Within RPBE//r2SCAN+rVV10, the ligand transfer F* + Al(NMe2)3 → NMe2* + AlF(NMe2)2, which hands NMe2 to a top Zn atom (originally bonded to 4 F and 1 O) on fluorinated wurtzite ZnO(10-10) with 11.9 F/nm² (surface area of 1.34 nm² per cell) (remark: not checked against measurements; the surface is metastable, as it has a lower form) is found to have a ΔE_rxn (separated reactants → separated products) of -0.86 eV and a reaction energy with the surface in its lowest-energy configuration found, separated reactants to separated products of -0.46 eV. Pca2_1 ZrO2:Mg with 3.12% Mg on the cation sublattice and 1.56% compensating plus 1.56% uncompensated V_O on the O sublattice (zero stress, single Zr31MgO62 SQS, single domain, axis 1 ∥ long axis, axis 3 ∥ P (fluorite reference)) was studied in PBEsol (remark: not checked against measurements), where its elastic constant C11 equals 344 GPa, its elastic constant C22 equals 355 GPa, its elastic constant C33 equals 351 GPa, its elastic constant C23 equals 122 GPa, its elastic constant C13 equals 110 GPa and its elastic constant C12 equals 139 GPa. Within HSE06, the point defect Co_B in cubic BN (charge 0, spin 1, about Cs symmetry, nucleus: N with 3 B at 1.51 to 1.55 Å and 1 Co at 1.78 Å, 1.78 Å from the atom with the most spin, mean of 2 alike) is found to have an isotropic ¹⁴N hfcc of 2.93 MHz, an axial part b of the ¹⁴N hyperfine interaction (A∥ = a_iso + 2b) of 2.12 MHz, a ¹⁴N nuclear quadrupole coupling constant of -0.95 MHz, an asymmetry parameter of the electric-field-gradient (EFG) tensor of 0.40, a N↑ − N↓ in the atom's Voronoi cell of 0.060 electrons and a spin-up minus spin-down s occupation in the atom's PAW sphere of 0.002 electrons. Within HISS, In on Al's site near the interface of Al2O3 on As-terminated In0.5Ga0.5As(001) (in amorphous Al2O3, 5.1 Å from interface 1, where the upper (001) face of In0.5Ga0.5As, terminated by As, meets Al2O3, with 5 bonds to O) (remark: one site in one model; a metastable level in HSE06; includes a wider rearrangement of the stack; not converged with the cell's size; the same calculation in HSE06 missed its lab check) is found to have an ε(-1/-2) − E_VBM, In0.5Ga0.5As of 0.51 eV. The mean spectrum of 8 random O atoms in non-crystalline Ga2O3 (quenched structure 7, no defects, broadening of 1 eV, energy axis shifted so the ZnO peak matches experiment) was studied in LAK with a full core hole on r2SCAN geometries (remark: such values missed their lab check; a learned potential made the glass), where its O K-edge absorption onset at a cross section of 0.25 Mb equals 532.54 eV, its O K-edge XAS centroid (528–548 eV) equals 538.89 eV, its X-ray absorption peak energy Ep (O K edge, 1st of 2 peaks) equals 534.5 eV and its energy position of oxygen K-edge XANES peak 2 of 2 equals 538.7 eV. Within HSE06-D3(BJ)//r2SCAN+rVV10, the reaction Al(N2H4)2* + 3 F* → Al vacancy + AlF3(N2H4)2(g) at a top Al atom (originally bonded to 6 F) on α-AlF3(01-12), six-coordinated site (surface area of 1.92 nm² per cell) (remark: not checked against measurements; a state may be metastable) is found to have a ΔE_des of the etch product of 4.95 eV. Within PBEsol (partly with r2SCAN force constants) + T-matrix, the point defect Te_Si in Si-I (defect charge of +2) (remark: not checked against measurements) is found to have a frequency of the lowest phonon-scattering resonance, sharp or broad, determined from scattering phase shifts of 2.5 THz. An O atom (neighbours Ga at 1.93 Å (which has 4 O), In at 2.11 Å (5 O), In at 2.20 Å (5 O)) in a-InGaZnO4 (cooling rate 3 K/ps) (quenched structure 6, no defects, broadening of 1 eV, energy axis shifted so the ZnO peak matches experiment) was studied in LAK with a full core hole on r2SCAN geometries (remark: such values missed their lab check; a learned potential made the glass), where its O K-edge absorption onset at a cross section of 0.25 Mb equals 531.27 eV, its O K-edge XAS centroid (528–548 eV) equals 538.47 eV, its X-ray absorption peak energy Ep (O K edge, 1st of 5 peaks) equals 532.6 eV, its energy position of oxygen K-edge XANES peak 2 of 5 equals 535.1 eV, its hν at O K-edge XAS peak 3 of 5 equals 537.8 eV and its energy of the 4th of 5 peaks in the oxygen K-edge X-ray absorption spectrum equals 539.5 eV. Within r2SCAN, the (V_Ga + Te_As) complex in zinc-blende GaAs (overall spin moment 2 μB when the defect charge is 0, 1 μB when it is -1) (remark: the carrier changes its orbital on the way; depends on the cell's size; such barriers missed their lab check, and real ones can be far lower) is found to have a nonradiative electron capture barrier in the Marcus approximation, charge state 0 before capture of 1.34 eV and a Marcus barrier for hole capture in charge state -1 of 0.04 eV. The (V_O + Si_Hf) complex in ZrHfO4 (Pc) (polar orthorhombic phase, Hf and Zr in alternate (001) planes, charge -1, at a 3-fold site of O, C1 symmetry, atom: the defect's Si, with 2 O as neighbours) was studied in r2SCAN, where its largest eigenvalue of the on-site force-constant matrix (all other atoms held fixed) equals 20.7 eV/Å², its middle eigenvalue of the on-site force-constant matrix with all other atoms held fixed equals 18.6 eV/Å² and its lowest eigenvalue of the single-atom Hessian (all other atoms frozen) equals 4.17 eV/Å². Within r2SCAN+rVV10, Pca2_1 ZrO2:Sr with 3.12% Sr on the cation sublattice and 1.56% compensating plus 3.12% uncompensated V_O on the O sublattice (0 GPa, Zr31SrO61 quasirandom supercell, single configuration) (remark: not checked against measurements) is found to have a calculated band gap Eg (counting any defect levels) of 1.53 eV. the product complex for the gas-phase protonolysis reaction MoH3Cl2 + H2 → MoH4Cl + HCl (in the doublet electronic state) was studied in ωB97M-V//ωB97X-D3(BJ) (remark: not checked against measurements), where its 298 K enthalpy referenced to the isolated reactants equals 107.4 kJ mol⁻¹. Within PBEsol, a B1-MgO/B1-ZnO (001) superlattice (alternating 3 and 1 cation planes, zero stress) (remark: not checked against measurements) is found to have a ΔE vs. 0.75 rocksalt MgO + 0.25 wurtzite ZnO of 48.6 meV per formula unit. Within r2SCAN, an O atom (bonded to 2 In and 1 Ga; 1.76 Å from the defect) at interstitial H (charge -1; as a hydroxyl; nearest metals Zn at 2.6 Å, In at 2.9 Å, In at 2.9 Å, Ga at 3.0 Å and In at 3.1 Å) in amorphous mixed oxide of indium, gallium and zinc in the atomic proportions 3:1:1 (remark: not checked against measurements; a learned potential made the glass; it may ionize in a larger cell; metals trap two of the electrons, and in HSE06 such forms are almost never as stable as charge +1; without the cell's charged background, about 0.2 eV higher per unit of positive charge; with the core hole its sign may differ) is found to have an initial-state O 1s core-level binding energy shift relative to the O average in the defect-free film of 0.00 eV and an initial-state ΔBE(O 1s) vs. the same atom without the defect of 0.10 eV. SiH3CH3_ad → CH3_ad + SiH3_ad on Cl-precovered NiSi2(111) (Si-term., 9.5 Cl_ad/nm²) (in-plane cell area 1.15 nm²) was studied in harmonic transition-state theory on rev-vdW-DF2 (remark: this method missed its lab check on clean surfaces' barriers; the surface itself rearranges; the barrier may be too high, as the path starts above the reactants' lowest state; the layer rearranges into a higher form than its reference, and a lower one may exist), where its decadic logarithm of the forward rate coefficient in s⁻¹ at 200 °C equals -21.2, its decadic logarithm of the forward rate coefficient in s⁻¹ at 300 °C equals -15.6 and its decadic logarithm of the forward rate coefficient in s⁻¹ at 400 °C equals -11.7. Within r2SCAN, a Zn atom (bonded to 4 O at 1.98 to 2.08 Å) in amorphous In-Zn-O with In:Zn = 1:1 (defect-free quenched configuration #5) (remark: such values missed their lab check; a learned potential made the glass; the sign means little, as η is near 1) is found to have a C_Q(⁶⁷Zn) of 15.8 MHz and an EFG tensor asymmetry of 0.94. Within PBE0-D3(BJ)/SMD//B3LYP-D4, the wet-etch step in which aqueous HF2⁻ cleaves the SiC or SiCO model cluster SiF3-C(SiH3)3 at the Si-C bond (plus 3 explicit H2O, etchant conc. 1 M, proceeding associatively) (remark: this method missed its lab check; in ωB97M-V/SMD it lies below a neighboring minimum, so is no barrier from that side) is found to have a G_rel of the 4th TS (2 hydrogen transfers, 25 °C, zero at separated reactants) of 71.4 kJ mol⁻¹. InGaZnO4:Ge (R3m, 11.1% substitution on the Zn site, [Ge] = 1.4×10²¹ cm⁻³) (layered Ga/Zn ordering, periodically repeated neutral impurities of Cs symmetry, r2SCAN lattice of the pure host crystal, spin-orbit coupling not included) was studied in r2SCAN (remark: not checked against measurements), where its cell volume times rms matrix element of the dopant potential between conduction states separated by 0.73 Å⁻¹ and lying 1.51 eV from the band edge equals 62 eV Å³. An O atom (bonded to 1 Ga and 3 Zn; 3.51 Å from the defect) at interstitial H (charge -1; as H on metal; nearest metals Zn at 1.5 Å, Zn at 1.8 Å, Zn at 1.9 Å, Zn at 2.9 Å and Zn at 3.4 Å) in amorphous In-Ga-Zn oxide (In:Ga:Zn = 2:1:3) was studied in r2SCAN (remark: not checked against measurements; a learned potential made the glass; usually not the lowest form at this charge; includes a lasting rearrangement of the glass; without the cell's charged background, about 0.2 eV higher per unit of positive charge; with the core hole its sign may differ), where its initial-state O 1s core-level binding energy shift relative to the O average in the defect-free film equals 0.12 eV and its initial-state ΔBE(O 1s) vs. the same atom without the defect equals 0.11 eV. Within rev-vdW-DF2, the reaction of adsorbed ZrCl4 with adsorbed SiCl3 to adsorbed ZrCl3 and adsorbed SiCl4 on Si-terminated ZrSi2(021) (axes c < a < b) (remark: this method missed its lab check; close to its periodic image, so may depend on the cell's size; a lower path, on which other bonds change too, may exist; further bonds break past the saddle) is found to have an energy barrier measured from the isolated adsorbed reactants of 1.58 eV. F on O's site next to Ga on Ge's site in rutile GeO2 (P42/mnm) (in its lowest form at each charge) was studied in r2SCAN (remark: not checked against measurements), where its P_min (q = 0), lowest principal value of the elastic dipole tensor Pij (P > 0 for expansion) equals 1.7 eV, its middle principal value of the elastic dipole tensor Pij at q = 0 (positive = expands the crystal) equals 6.1 eV and its largest eigenvalue of the defect force-dipole tensor at charge 0 (positive when the defect expands the lattice) equals 8.8 eV. S bound to the Al vacancy in AlTiN2 (I41/amd) was studied in r2SCAN (remark: not checked against measurements; the small cell strains the interstitial, raising its energy; the lone vacancy reconstructs, with one Ti atom moved from its own site to a site of Al), where its base-10 logarithm of the number of vacancies per host atom needed to bind half of the sulfur atoms at 100 °C equals -15.3, its base-10 logarithm of the number of vacancies per host atom needed to bind half of the sulfur atoms at 400 °C equals -8.6 and its base-10 logarithm of the number of vacancies per host atom needed to bind half of the sulfur atoms at 800 °C equals -5.4. a 3-atom Co cluster on bare rutile TiO2(110) (unreacted with the surface) was studied in rev-vdW-DF2 (remark: the same calculation in r2SCAN+rVV10 missed its lab check; an atom lies within the surface; the lowest form lies wholly beneath the top layer; the two forms lie at unlike depths, so it's no preference of shape; another search's cluster is lower in this method; depends on the slab's thickness), where its relative energy of the upright or heaped isomer with respect to the flat-lying isomer equals 0.29 eV. Within r2SCAN molecular dynamics, the recoil ejection of MoCl from the surface of initially clean Mo(110) surface with Cl at a coverage of 1.2 × 10¹⁴ cm⁻² (kick along the outward normal to the group MoCl as a whole with ligands that it shared with its neighbours, which has 10 Mo-Mo and 2 Cl-Mo bonds to the surface and whose Mo lies 1.92 Å below the highest atom, 0.84 nm² cell at 0 K) (remark: not checked against measurements) is found to have a residual outward E_trans of escaped MoCl (est., E_recoil = 9.083 eV) of 0.10 eV, a residual outward E_trans of escaped MoCl (est., E_recoil = 9.583 eV) of 0.56 eV and a residual outward E_trans of escaped MoCl (est., E_recoil = 11.82 eV) of 2.85 eV.